Computed values

PdPtF6 in R-3 was studied in HSE06 hybrid DFT (remark: doubtful: it relaxed to a cell whose proportions differ from the given one's by over 8%), where its DOS within ~0.2 eV of E_F equals 0.561 states/eV per atom. CoMn3Ni4 in P4/mmm (+1.6% uniaxial strain along [110]) was studied in OFR2 (remark: not the ground state), where its DOS within ~0.2 eV of E_F equals 1.108 states/eV per atom, its electron spin polarization in an energy window around E_F equals 21.46 % and its largest atomic spin magnetic moment equals 1.983 μ_B.